amorphous HfO2 with 6.7 OH per nm², Cl atom (in Cl3Zr; bonded to Zr; one of 2 alike) of the adsorbed product of the step O-H* + ZrCl4 → O-ZrCl3* + HCl, coverage 0.84 per nm² | HSE06 ΔSCF on r²SCAN+rVV10 geometries (remark: not checked against measurements; one small patch, and a learned potential made the glass; the product may have lower forms) | Cl 2p3/2 binding energy shift relative to Cl bonded to Zr in gas-phase ZrCl4: -2.94 eV
aqueous acid attack by H3O⁺ on cluster-modeled SiO2 (Si(OSiH3)(OH)2-OH) with hydrolytic Si-O bond rupture, 3 further explicit waters, etchant at 1 mol/L, associative path | PBE0-D3(BJ)/SMD//B3LYP-D4 (remark: this method missed its lab check; probably too high, as the hydronium must stay beside the bond) | ΔG of the reactant complex vs. separated reactants (25 °C): 21.2 kJ mol⁻¹ | relative Gibbs energy of TS1 (Si-O bond forming and H transfer, 25 °C, separated reactants taken as zero): 68.9 kJ mol⁻¹ | Gibbs free energy of the intermediate (adduct) relative to the separated reactants at 25 °C: 62.9 kJ mol⁻¹ | Gibbs energy of the Si–O cleavage/H-transfer transition state TS2 at 25 °C relative to the reactants at infinite separation: 69.9 kJ mol⁻¹ | ΔG(separated reactants → product complex) at 25 °C: 22.7 kJ mol⁻¹
amorphous gallium zinc oxide with an atomic Ga:Zn ratio of 1:5, Zn atom (bonded to 4 O; 3.68 Å from the defect) at an O vacancy holding one H (charge +1; as H on metal; the missing O was bonded to 1 Ga and 3 Zn; nearest metals Zn at 1.7 Å, Zn at 2.1 Å, Zn at 2.2 Å, Ga at 3.0 Å and Zn at 3.4 Å) | HSE06 on r²SCAN geometries (remark: such values missed their lab check; a learned potential made the glass; the sign means little, as η is near 1) | ⁶⁷Zn NMR quadrupolar coupling parameter C_Q: -17.9 MHz
(101)-oriented alpha-cristobalite SiO2 with 4.9 Q3 Si-OH surface sites per nm², band of the torsion of OH bonded to Si (the 3rd highest in wavenumber of 3 such; one mode per cell) at the reacting site after the step Si-O-H* + HfCl4 → Si-O-HfCl3* + HCl (earlier: SiCl4 binds at O-H and loses Cl as HCl, then H2O replaces the grafted group's Cl with OH, releasing HCl (three times)), 1.6 nm² cell | PBEsol (remark: not checked against measurements; the product may have lower forms; less sure, as it couples to atoms that were held; rough, from few k-points) | sum of the two in-plane components of the infrared intensity per cell: 64 km/mol